In3Ga [Cmmm, No. 65], at p = 2 GPa by DFT (LDA) → density of states within about 0.2 eV of the Fermi level 0.409 states/eV per atom